HfMo$_{2}$B$_{3}$ (Cmcm); r²SCAN; hyperbolic window width ΔE: 0.00 eV; CIELAB chroma: 6; lightness L*: 78; CIELAB a*: 1; b* value: 6; smallest eigenvalue of the plasma frequency tensor: 3.63 eV
NbSCl (F-43m); vdW-DF-cx; magnetization M: 0.00 μB/atom
KLi$_{2}$In$_{3}$As$_{4}$ (I-4m2); r²SCAN; mass per unit volume: 4.54 g cm⁻³; cohesive energy per atom: 2.83 eV/atom
CaTl$_{4}$O$_{2}$ (P-3m1); r²SCAN; formation energy per atom: -1.18 eV/atom